H adsorbed on Al/Rh-terminated RhAl(110), 1.3 H atoms/nm², most stable site / rev-vdW-DF2 / lowest of the three vibrational frequencies of H (host atoms fixed) 547 cm^-1 / H vibrational frequency (second highest of three modes, frozen lattice) 816 cm^-1 / ν_max(H) (highest of 3 modes, fixed host) 1051 cm^-1
fcc Cu(111)/Cu(111) interface with 7.5 × 10¹⁴ H atoms/cm² between the two sides, listed from the bottom up, close-packed rows parallel, the two leads aligned / PBEsol + Landauer transport (remark: the same calculation in r2SCAN missed its lab check on sharp joins of pure metals; an idealized interface) / area-normalized resistance 0.135 fΩ m² / mean reflection coefficient for electrons 13.1 % / area-normalized Landauer conductance 0.9688 ×10¹⁵ S/m²
a-HfO2 with an OH site density of 6.7 sites/nm², reaction [C5H13O2Si]* + HfCp(NMe2)3 → NMe2* + [C5H13O2Si]Hf(C5H5)(NMe2)2* (HfCp(NMe2)3 = (cyclopentadienyl)tris(dimethylamido)hafnium) at a full inhibitor layer of trimethoxy(propyl)silane (bound by Si(nPr)(OMe)3 + H* → SiC5H13O2* + CH4O; 2.5 per nm²), 1.19 nm² cell, gas at 10 Pa / transition-state theory on ωB97M-V//r2SCAN+rVV10 (remark: not checked against measurements; from a constrained structure, not a true saddle; one patch of a glass that a learned potential made; the final products' energy is unknown; with estimated vibrations) / log10(r_net / s⁻¹) per site at 150 °C, competing reactions neglected -31.1 / log10(r_net / s⁻¹) per site at 250 °C, competing reactions neglected -26.5 / log10(r_net / s⁻¹) per site at 350 °C, competing reactions neglected -23.4
otherwise clean silicon (001) surface with 2×1 periodicity and a single phosphorus atom immediately below the reaction site, reaction SiH2* → SiH* + H* (decomposition of an adsorbed fragment; the group's H moves to a surface Si atom that is two bonds from its site) bridging the two atoms of one dimer (Si and Si), 2.36 nm² cell / r2SCAN+rVV10 / ZPVE correction to the activation barrier -0.10 eV / ZPE contribution to the reaction energy ΔE 0.00 eV
fourth transition state in the aqueous cleavage of the Si-N bond of SiF3-NHSiH3 (a cluster model of silicon nitride) by H3PO4, 3 further explicit waters, etchant at 1 mol/L, associative path; at this point: Si-N breaks and 3 H transfers / B3LYP-D4/C-PCM / Si–N distance to the leaving group 3.396 Å / magnitude of the imaginary wavenumber 42 cm^-1
otherwise H-covered GaN(0001), reaction NH3(g) + CH3* → NH2* + CH4(g) (exchange with a surface group; the molecule's H atom bonds to the surface group's C atom, and the rest of the molecule stays on the surface) at a surface B atom next to Ga, H on three top atoms in four, a neighbouring Ga bears H, 1.05 nm² cell / r2SCAN+rVV10 / Bader charge of reacting B (TS) 2.13 e / Bader charge of reacting C (TS) -0.42 e / Bader charge of reacting N (TS) -1.25 e / Bader charge of reacting H (TS) 0.37 e
the reaction Ir(CH2CHCH2)(CO)3* → Ir(CH2CHCH)(CO)3* + H* on Si-terminated IrSi(011) (axes b < a < c) / r2SCAN+rVV10//rev-vdW-DF2 (remark: this method puts whole depositions too far uphill) / reaction energy E_rxn, non-interacting separate adsorbates 0.40 eV
amorphous InGaZnO_x (In/Ga/Zn molar ratio 5/1/6), O atom (bonded to 2 In and 2 Zn; 2.66 Å from the defect) at an O vacancy holding one H (charge -1; as H on metal; the missing O was bonded to 2 In and 2 Zn; nearest metals Zn at 1.8 Å, In at 2.0 Å, Zn at 2.3 Å, In at 2.7 Å and In at 3.7 Å) / LAK on r2SCAN geometries (remark: such values missed their lab check; a learned potential made the glass; it may ionize in a larger cell; metals trap two of the electrons, and in HSE06 such forms are almost never as stable as charge +1) / ¹⁷O quadrupolar coupling constant C_Q -2.51 MHz